Computed values

crystal & symmetry & system & functional & remark & result \\
\hline
AsB$_2$P & I$\bar{4}$2d & -3% axial strain in the [110] direction & DFT (PBEsol) & doubtful & mean electronic relative permittivity 9.706; long-wavelength refractive index (mean over directions) 3.115 \\
Cs$_4$CuKO$_2$Te & P4/mmm & - & DFT (PBEsol) & - & shear modulus (Hill average) 7.51 GPa; Young's modulus (Hill average) 20.07 GPa; elastic constant C11 36.02 GPa; elastic constant C12 8.69 GPa; elastic constant C13 13.49 GPa \\